Calculated properties

crystal & space group & system & functional & remark & result \\
\hline
Ru(0001), with a quarter layer of O in hcp hollows (2×2) & - & C atom (bonded to O and 3 C) of intact adsorbed tBuOH, coverage 0.99 per nm² & r2SCAN on r2SCAN+rVV10 geometries & the hole is probably overscreened in this small cell & Bader charge of C with the core hole (hole charge included) -0.61 e; core-hole-induced increase in the adsorbate's Bader electron count (overestimates CT) 0.32 \\
bare α-Al2O3(0001) & - & C atom (in CH3; bonded to 3 H, and to Al of the surface) of reacted AlHMe2 (split into CH3Al (on O), H (on Al) and CH3 (on Al)), coverage 0.73 per nm² & r2SCAN on r2SCAN+rVV10 geometries & other products may be lower & ground-state Bader charge of C -0.69 e; Bader charge of C with the core hole (hole charge included) -1.35 e; core-hole-induced increase in the adsorbate's Bader electron count (overestimates CT) 0.16 \\
amorphous SiO$_{2}$ with a surface Si-CH$_{3}$ density of 4.1 nm⁻² & - & C atom (in C4F5; bonded to 2 F and 2 C) of reacted hexafluorobutadiene (split into C5H3F5 (with CH3 from the slab, with no bond to the surface) and F (on Si)), coverage 0.69 per nm² & r2SCAN on r2SCAN+rVV10 geometries & one small patch, and a learned potential made the glass; other products may be lower & ground-state Bader charge of C 1.28 e; Bader charge of C with the core hole (hole charge included) 0.23 e; core-hole-induced increase in the adsorbate's Bader electron count (overestimates CT) 0.17 \\
hydroxylated monoclinic HfO$_{2}$($\bar{1}$11) surface (2.3 terminal OH/nm², 2.3 bridging OH/nm²) & - & C atom (bonded to H, 2 C and Co; one of 5 alike) of intact adsorbed CoCp(CO)2, coverage 0.76 per nm² & r2SCAN on r2SCAN+rVV10 geometries & a bond of the surface opens; less sure, as electrons probably drifted into a level that the hole pulls down & Bader charge of C with the core hole (hole charge included) -1.24 e; core-hole-induced increase in the adsorbate's Bader electron count (overestimates CT) 0.19 \\
O-covered Ir(111) (0.25 ML, fcc sites, 2×2) & - & C atom (bonded to H, 2 C and Ir; one of 7 alike) of intact adsorbed (1,3-cyclohexadiene)(methylcyclopentadienyl)iridium, coverage 0.98 per nm² & r2SCAN on r2SCAN+rVV10 geometries & - & ground-state Bader charge of C -0.09 e; Bader charge of C with the core hole (hole charge included) -1.21 e; core-hole-induced increase in the adsorbate's Bader electron count (overestimates CT) 0.59; initial-state C 1s CLS range over like atoms (max − min) 0.58 eV \\
bare Si(100), with buckled dimers (p(2×2)) & - & C atom (bonded to 3 H and C) of intact adsorbed Pt(MeCp)Me3, coverage 0.85 per nm² & r2SCAN on r2SCAN+rVV10 geometries & partly dissociated, with a bond stretched by over 18%; at best metastable, as a reacted form is lower & ground-state Bader charge of C 0.00 e; Bader charge of C with the core hole (hole charge included) -1.14 e; core-hole-induced increase in the adsorbate's Bader electron count (overestimates CT) 0.17 \\
Mo(110) (clean surface) & - & C atom (bonded to 3 H and N; one of 8 alike) of intact adsorbed Ti(NMe2)4, coverage 0.89 per nm² & r2SCAN on r2SCAN+rVV10 geometries & the hole is probably overscreened in this small cell; a charge-transfer final state, so the main line may lie higher & Bader charge of C with the core hole (hole charge included) -0.74 e; core-hole-induced increase in the adsorbate's Bader electron count (overestimates CT) 0.76 \\
W(110) (clean surface) & - & C atom (in C8H23N4Zr; bonded to H and N, and to 3 W of the surface) of reacted Zr(NMe2)4 (split into C8H23N4Zr (on W) and H (on W)), coverage 0.88 per nm² & r2SCAN on r2SCAN+rVV10 geometries & other products may be lower & ground-state Bader charge of C -0.40 e; Bader charge of C with the core hole (hole charge included) -0.98 e; core-hole-induced increase in the adsorbate's Bader electron count (overestimates CT) 0.89 \\
a-Si$_{3}$N$_{4}$ with 4.3 NH$_{2}$/nm² and 4.3 NH/nm² & - & C atom (in CO; bonded to O, and to N and Si of the surface) of reacted CO (inserted into a surface Si-N bond), coverage 0.86 per nm² & r2SCAN on r2SCAN+rVV10 geometries & one small patch, and a learned potential made the glass; the surface is metastable, as it has a lower form; other products may be lower & ground-state Bader charge of C 0.84 e \\
Al(111) (clean surface) & - & C atom (bonded to 2 O and C, and to Al of the surface) of intact adsorbed acetic acid, coverage 0.91 per nm² & r2SCAN on r2SCAN+rVV10 geometries & - & ground-state Bader charge of C 0.35 e; Bader charge of C with the core hole (hole charge included) -0.28 e; core-hole-induced increase in the adsorbate's Bader electron count (overestimates CT) 0.51 \\
bare amorphous InGaZnO4 & - & C atom (bonded to O and W, and to O of the surface) of intact adsorbed W(CO)6, coverage 0.86 per nm² & r2SCAN on r2SCAN+rVV10 geometries & one small patch, and a learned potential made the glass; a bond of the surface opens; less sure, as electrons probably drifted into a level that the hole pulls down & Bader charge of C with the core hole (hole charge included) 0.37 e; core-hole-induced increase in the adsorbate's Bader electron count (overestimates CT) 0.87 \\
Ti & P6$_{3}$/mmc & interstitial carbon (C$_\text{i}$) diffusion, at the highest saddle for diffusion in three dimensions, C next to 6 Ti & r²SCAN & - & C Bader charge -2.03 e; C Bader volume 13.9 Å³ \\